r2SCAN gives AgAl2Ni (11-20) (#160) (4.3 Å thick layer) (remark: doubtful) a density of electronic states g(E) within roughly 0.2 eV on either side of the Fermi level of 0.650 states/eV per atom.

r2SCAN predicts that Mo2W (#69) has a density of electronic states g(E) within roughly 0.2 eV on either side of the Fermi level of 0.522 states/eV per atom and an average vF of 7.608 10⁵ m/s.